According to DFT-r2SCAN, InLi$_{2}$IO$_{6}$ (space group R3, rhombohedral) has a valence-band separation E$_{v1}$ − E$_{v2}$ of 0.04 eV.
According to DFT-r2SCAN, BaSr2Ca2F10 (space group I4/mmm) has a valence-band separation E$_{v1}$ − E$_{v2}$ of 0.00 eV.
At the r²SCAN+rVV10 level, C7H3OClF2 (space group P-1) shows a valence-band separation E$_{v1}$ − E$_{v2}$ of 0.46 eV.
According to DFT-r2SCAN, Sr$_{2}$B$_{5}$O$_{9}$(OH)·H$_{2}$O (space group P1, triclinic) has a valence-band separation E$_{v1}$ − E$_{v2}$ of 0.04 eV.